Simulation summary

AgCuS₂ in No. 14, +2.4% (001) biaxial strain, out-of-plane dimension fixed by PBE => average distance from each atom to its closest neighbor 2.338 Å, shortest Ag nearest-neighbour distance 2.473 Å, longest Ag bond length in the first coordination shell 2.590 Å
ScIn2YN4 in P3m1, +3% biaxial strain in the (11-20) plane, other dimensions held by r²SCAN => average distance from each atom to its closest neighbor 2.189 Å, shortest In nearest-neighbour distance 2.223 Å, longest In bond length in the first coordination shell 2.253 Å
Hf₂CSi in No. 166, lattice parameters set to Nb₂CSi values by PBE => average distance from each atom to its closest neighbor 2.349 Å, ⟨d_NN⟩ (Hf site, 3-fold coordination) 2.229 Å
Pt₂PdNiSi₄ in No. 6, [001] axis strained by +2%, remaining dimensions unchanged by PBE => average distance from each atom to its closest neighbor 2.406 Å, shortest Ni nearest-neighbour distance 2.375 Å, longest Ni bond length in the first coordination shell 2.930 Å
InBP₂ in No. 160, +3% (10-10) biaxial strain, out-of-plane dimension fixed by PBE => average distance from each atom to its closest neighbor 2.201 Å, shortest In nearest-neighbour distance 2.484 Å, longest In bond length in the first coordination shell 2.648 Å
ordered NiGe₀.₅Si₀.₅ in No. 26, [010] axis strained by -1.5%, remaining dimensions unchanged by PBEsol => average distance from each atom to its closest neighbor 2.286 Å, shortest Si nearest-neighbour distance 2.262 Å, longest Si bond length in the first coordination shell 2.741 Å
CuVSSe in Pmm2, +1% biaxial strain in the (001) plane, other dimensions held by PBEsol => average distance from each atom to its closest neighbor 2.307 Å, shortest Se nearest-neighbour distance 2.424 Å, longest Se bond length in the first coordination shell 2.437 Å
CsRbSnI₆ in No. 216, [111] axis strained by +2.25%, remaining dimensions unchanged by PBEsol => average distance from each atom to its closest neighbor 3.139 Å, shortest I nearest-neighbour distance 2.873 Å, longest I bond length in the first coordination shell 2.873 Å
Al₂O₃ (aluminum oxide) in No. 166, lattice parameters set to V₂O₃ values by PBE => average distance from each atom to its closest neighbor 1.749 Å, ⟨d_NN⟩ (Al site, 3-fold coordination) 1.749 Å
ordered LiTa₀.₅Nb₀.₅O₃ in No. 146, +1.5% (11-20) biaxial strain, out-of-plane dimension fixed by PBE => average distance from each atom to its closest neighbor 1.944 Å, shortest Ta nearest-neighbour distance 1.905 Å, longest Ta bond length in the first coordination shell 2.159 Å
Ni₂PCl in No. 156, lattice parameters set to Mn₂PCl values by PBEsol => average distance from each atom to its closest neighbor 2.230 Å, ⟨d_NN⟩ (Ni site, 4-fold coordination) 2.311 Å
Pb3Si3WO12 in R3, on the lattice of Pb3Ge3WO12 by PBEsol => average distance from each atom to its closest neighbor 1.785 Å, ⟨d_NN⟩ (Si site, 4-fold coordination) 1.646 Å